Calculations on CaCdH₂O₂F₂ (space group No. 6) with r²SCAN+D3(BJ) yield a highest zone-centre vibration of the computed cell of 3600 cm⁻¹ and an energy of mixing from CaHOF and CdHOF in the Pmn21 structure of 0.053 meV/atom.
With PET-OMAD-S (machine-learned potential), we obtain for Sn3Ge2C (space group I-4m2) (-2% uniaxial strain along [001]) (remark: without LO-TO splitting) a highest zone-center phonon of 446 cm-1.
Calculations on BaIn₂TeSe₃ (space group No. 5) ((100) biaxial strain, ε = -3%) with HISS+SOC yield a calculated smallest direct gap of 2.672 eV.
Calculations on LiLu₂NbO₆ (space group No. 146) (using the LiSc₂NbO₆ cell parameters) with r2SCAN yield a static dielectric constant of 15.2.
With HISS, we obtain for D03 Fe₃Si (uniaxial strain ∥ [001]: -0.8%) (remark: doubtful) a lowest optical phonon at the zone centre (negative if imaginary) of 128.9 cm⁻¹.
Calculations on NbMo2CN2 (space group Amm2) with r2SCAN yield a lattice constant a of 2.831 Å, a lattice constant b of 2.913 Å, a lattice constant c of 15.13 Å, a density of 8.644 g/cm³ and a mean distance to the nearest neighbour of 2.192 Å.
Calculations on ordered Zr₀.₅Hf₀.₅NbN₂ (space group No. 156) with r2SCAN yield a resistivity at 300 K of 69.4 μΩ cm.
With PBE0, we obtain for BaSeI (space group No. 71) a calculated band gap of 3.78 eV.
With PBEsol+DMFT, we obtain for TaPd5 (space group Cmmm) a largest lasting moment of a d shell in the paramagnet of 0.018 μB, a largest instantaneous moment of a d shell of 0.747 μB and a mass enhancement of the quasiparticles of 1.024.
Calculations on Tl3TeI (space group C2/m) with r²SCAN+rVV10 yield an electron effective mass of 0.33 m_e.
With SG4, we obtain for ordered Mg₀.₅Cd₀.₂₅Zn₀.₂₅S (space group No. 160) a formation energy of -0.95 eV/atom.
Calculations on Ag₂SbOF₅ (space group No. 44) with SG4 yield a calculated smallest direct gap of 1.325 eV.
With HISS, we obtain for LiC₂HO₂ (space group No. 2) (uniaxial strain ∥ [100]: +3%) a calculated band gap of 5.30 eV.
Calculations on LiTaPtHg (space group No. 216) with HSE12s yield a lowest optical phonon at the zone centre (negative if imaginary) of 127.8 cm⁻¹.
With SG4, we obtain for GaAl5N5P (space group R3) (remark: without LO-TO splitting) a highest zone-center phonon of 702 cm-1.
With SevenNet-l3i5 (machine-learned potential), we obtain for CaAl₂Te₄ (space group No. 125) ((001) biaxial strain, ε = -0.5%) an energy relative to the unstrained cell of 0.247 meV/atom and a mean in-plane stress, positive in tension of -0.246 GPa.
Calculations on ordered Sn₀.₁₂₅Ge₀.₁₂₅Si₀.₇₅ (space group No. 6) with PBEsol yield a highest zone-centre vibration of the computed cell of 496.6 cm⁻¹ and an energy of mixing from SnSi3 and GeSi3 in the P2/m structure of 2.416 meV/atom.
Calculations on ordered Cd₀.₅Hg₀.₅S₀.₂₅Se₀.₂₅Te₀.₅ (space group No. 35) with PET-OMAD-S (machine-learned potential) yield a volume of 30.4 Å³/atom.
With PET-OMat-S (machine-learned potential), we obtain for Pt₇Cu (space group No. 225) (remark: without LO-TO splitting) a highest zone-center phonon of 196 cm-1.
Calculations on ordered Cd₀.₂₅Zn₀.₇₅S₀.₆₂₅Se₀.₃₇₅ (space group No. 156) with PBEsol yield an elastic constant C13 of 43.39 GPa, an elastic constant C33 of 128.9 GPa, an elastic constant C44 of 20.01 GPa, a Poisson's ratio (Hill average) of 0.332, a longitudinal speed of sound in a polycrystal of 4.569 km/s and a transverse speed of sound in a polycrystal of 2.291 km/s.
With r2SCAN, we obtain for Ti₃CoIr₂Al₆ (space group No. 65) (at 10 GPa) a lowest optical phonon at the zone centre (negative if imaginary) of 116.8 cm⁻¹.
Calculations on YInTe₂ (space group No. 166) with SOGGA yield a bulk modulus of 33 GPa.
With r2SCAN, we obtain for SrMgPt₂Sn (space group No. 119) a lattice constant a of 4.358 Å, a lattice constant c of 11.70 Å, a density of 9.282 g/cm³ and a mean distance to the nearest neighbour of 2.811 Å.
With r2SCAN, we obtain for P4Te3 (space group R-3m) (remark: doubtful: it relaxed to a cell whose proportions differ from the given one's by over 8%) a formation energy of 0.29 eV/atom.